Calculated properties

Task: estimate the DFT-PBE result for NaZn2Ta3O10 (P4/mmm).
Answer: min. optical phonon freq. at Γ (imag. as negative) -180.7 1/cm